Q: What does r2SCAN meta-GGA give for BaCr2Sb2O7 [C2]?
A: The magnetic moment is 0.00 Bohr magnetons per atom.

Q: What does RPBE give for a 2D sheet of FeCoO4 (ε_biax = +1% in plane)?
A: The magnetic moment is 0.47 Bohr magnetons per atom.